First-principles data

Q: What does r²SCAN+SOC give for In substituting for Ga (8-fold site) in MgNi4Ga3 (R-3m) (1 in 12) (remark: doubtful: it includes the strain energy of another functional's geometry)?
A: The energy of substitution is 0.84 eV.

Q: What does DFT-LDA give for an Ag dopant on an Ir site in V6IrAl (#200) (1 in 4) (remark: doubtful: it includes the strain energy of another functional's geometry)?
A: The energy of substitution is 3.15 eV.

Task: estimate the WC result for a B dopant on a N site in BaCo2N2 (#140) (1 in 12) (remark: doubtful: it includes the strain energy of another functional's geometry).
Answer: energy of substitution 2.03 eV

Q: What does HSE give for a K dopant on a Ba site in BaCaCdAs2 (#36) (1 in 6)?
A: The energy of substitution is 2.24 eV.

Task: estimate the GGA-PBEsol result for Br substituting for Se in Pd3Se2 (R3) (1 in 14).
Answer: energy of substitution 0.88 eV

Q: What does MACE-MPA-0 (machine-learned potential) give for an I dopant on a S site (site 1 of 2) in Sn4AsSeS2 (#10) (1 in 8)?
A: The energy of substitution is 0.39 eV.

Q: What does optPBE-vdW give for a Ca dopant on a Ti site in rock-salt titanium carbide (#225) (1 in 16) (remark: doubtful: it includes the strain energy of another functional's geometry)?
A: The energy of substitution is 5.21 eV.

Q: What does mBEEF give for a Zn dopant on a Cu site in Zr3NiCu2Al3 (#157) (1 in 6) (remark: doubtful: it includes the strain energy of another functional's geometry)?
A: The energy of substitution is -0.07 eV.

Q: What does HSE give for a Li dopant on a Nb site (5-fold site) in γ-Nb4N3 (#139) (1 in 20) (remark: doubtful: it includes the strain energy of another functional's geometry)?
A: The energy of substitution is 0.30 eV.

Q: What does r²SCAN+D3(BJ)-ATM give for a Se dopant on a S site (site 3 of 3) in cadmium sulfide (#160) (1 in 12)?
A: The energy of substitution is 0.26 eV.

Task: estimate the PET-OMat-S+D3(BJ) (machine-learned potential) result for Te substituting for Se (site 3 of 7) in Cd5Zn2Se7 (R3m) (1 in 21).
Answer: energy of substitution 0.33 eV

Q: What does r²SCAN give for a Sc dopant on a La site in orthorhombic lanthanum gallate (#62) (1 in 8) (remark: doubtful: it includes the strain energy of another functional's geometry)?
A: The energy of substitution is 1.42 eV.

Task: estimate the r²SCAN+D3(BJ)-ATM result for Na substituting for Ba (10-fold site) in Ba3SiO5 (I4/mcm) (1 in 12) (remark: doubtful: it includes the strain energy of another functional's geometry).
Answer: energy of substitution 4.61 eV

Q: What does HSE give for Cr substituting for Hg in cinnabar (HgS) (P3221) (1 in 12) (remark: doubtful: it includes the strain energy of another functional's geometry)?
A: The energy of substitution is -0.86 eV.

Task: estimate the HSE result for a Sn dopant on an As site (next to 3 Al and 1 In) in In2Al4As3Sb3 (#1) (1 in 6).
Answer: energy of substitution 1.83 eV

Task: estimate the GGA-PBEsol result for Cd substituting for Zn (next to 3 In and 6 La) in LaZnIn (P31m) (1 in 9).
Answer: energy of substitution 0.12 eV

Q: What does GGA-PBEsol give for a Mo dopant on a Cr site in CrAl5 (#15) (1 in 6)?
A: The energy of substitution is -0.82 eV.

Q: What does r²SCAN+rVV10+SOC give for a Ge dopant on a Si site in orthorhombic Pt3Si (1 in 8) (remark: doubtful: it includes the strain energy of another functional's geometry)?
A: The energy of substitution is 0.99 eV.

Q: What does r²SCAN give for an Ir dopant on a Nb site (6-fold site) in Nb3Si2 (#127) (1 in 18)?
A: The energy of substitution is 1.28 eV.

Task: estimate the PET-OMat-S (machine-learned potential) result for Ir substituting for Cu in B2 PdCu (Pm-3m) (1 in 16).
Answer: energy of substitution 1.30 eV

Q: What does r²SCAN+D4 give for a Te dopant on an I site in Sr4AuN2I (#166) (1 in 4) (remark: doubtful: it includes the strain energy of another functional's geometry)?
A: The energy of substitution is 1.84 eV.

Task: estimate the vdW-DF-cx result for a Bi dopant on a Ge site (next to 3 Hf and 6 Ru) in HfRuGe (#9) (1 in 12) (remark: doubtful: it includes the strain energy of another functional's geometry).
Answer: energy of substitution 2.28 eV

Task: estimate the r²SCAN+rVV10 result for a Re dopant on a Ge site (site 1 of 2) in germanium diselenide (#43) (1 in 12) (remark: doubtful: it includes the strain energy of another functional's geometry).
Answer: energy of substitution 1.33 eV

Task: estimate the r²SCAN result for Br substituting for S in SnSSe (F-43m) (1 in 16) (remark: doubtful).
Answer: energy of substitution -0.37 eV

Task: estimate the r²SCAN result for a K dopant on a Ba site in barium disilicide (#191) (1 in 12).
Answer: energy of substitution 1.47 eV

Q: What does MS-B86bl give for a Cd dopant on an In site (next to 1 Al, 5 In and 8 Pd) in ordered PdIn0.75Al0.25 (#123) (1 in 12) (remark: doubtful: it includes the strain energy of another functional's geometry)?
A: The energy of substitution is 0.11 eV.

Q: What does SOGGA11 give for a Zr dopant on a W site (site 1 of 2) in TiTaW2Co12 (#38) (1 in 4) (remark: doubtful: it includes the strain energy of another functional's geometry)?
A: The energy of substitution is -0.56 eV.

Task: estimate the r²SCAN result for a Se dopant on a Hg site in zinc-blende mercury telluride (1 in 16).
Answer: energy of substitution 1.51 eV

Q: What does WC give for Ga substituting for Al in CaCuAl (P31m) (1 in 9) (remark: doubtful: it includes the strain energy of another functional's geometry)?
A: The energy of substitution is -0.19 eV.

Task: estimate the GGA-PBEsol result for Hf substituting for Mg in wurtzite MgSe (P63mc) (1 in 24).
Answer: energy of substitution 3.04 eV

Q: What does SevenNet-l3i5 (machine-learned potential) give for a Cl dopant on a Se site (next to 1 Cd, 2 In and 1 Li) in LiCdInSe3 (#8) (1 in 18)?
A: The energy of substitution is -0.38 eV.

Task: estimate the HSE06+D3(BJ) result for Br substituting for Se (site 6 of 6) in WMo3Se6Te2 (Cm) (1 in 12) (remark: doubtful: it includes the strain energy of another functional's geometry).
Answer: energy of substitution 1.27 eV